Simulation summary

AgLi2P2O7 (C2/c) | r2SCAN meta-GGA | mean Bader atomic volume of lithium: 3.2 Å3 | mean Bader atomic volume of silver: 18.6 Å3 | mean Bader atomic volume of phosphorus: 2.9 Å3 | mean Bader atomic volume of oxygen: 17.4 Å3
Cm2O2S (P-3m1) | r2SCAN meta-GGA | S 3p electron count per atom (filled states): 4.7 | centroid of the occupied S 3p PDOS (E_VBM = 0): -1.74 eV